First-principles data

| formula | space group | system | method | remark | surface energy σ [J/m2] |
|---|---|---|---|---|---|
| PrGeBi (1 3 1) surface | Cmcm, no. 63 | - | r2SCAN+rVV10 | - | 0.88 |
| Nd8P4S3 (0 1 0) surface | C2/m, no. 12 | - | r2SCAN+rVV10 | - | 0.88 |
| ThAu2In | Fm-3m | (331) surface | r2SCAN+rVV10 | perhaps lowered by a distortion | 1.29 |
| Ta2Sn (1 0 3) surface | I4/mmm, no. 139 | - | r2SCAN | - | 1.87 |
| scandium monotelluride (ScTe) | P63/mmc, no. 194 | (20-21) surface plane | r2SCAN+rVV10 | - | 0.81 |
| Ba3ZnO4 (0001) surface | R-3c, no. 167 | - | r2SCAN | may be polar | 0.75 |
| MgSnSb2 | I-42d | (211) surface | r2SCAN+rVV10 | - | 0.64 |
| Tc3Fe13 (1 0 1) surface | Amm2, no. 38 | - | r2SCAN | - | 2.74 |
| La4Ge3Sb (2 4 1) surface | Cmmm, no. 65 | - | r2SCAN | - | 0.61 |
| Zr2Sb (1 1 6) surface | I4/mmm, no. 139 | - | r2SCAN | - | 1.47 |
| V5Ga2C3 (01-18) surface | R-3m, no. 166 | - | PBEsol | - | 2.47 |
| RbMo3Te3 (31-40) surface | P63/m, no. 176 | - | RPBE | perhaps lowered by a distortion | 0.11 |
| LuPdGa2 (0 2 1) surface | Cmcm, no. 63 | - | r2SCAN | - | 1.49 |
| Ti2Mn3Ge (10-12) surface | P63/mmc, no. 194 | - | r2SCAN | - | 1.98 |
| LiZnGe (0001) surface | P-6m2, no. 187 | - | r2SCAN | - | 0.48 |
| HfZrCuSi4 (0 4 1) surface | Cmcm, no. 63 | - | r2SCAN | - | 1.75 |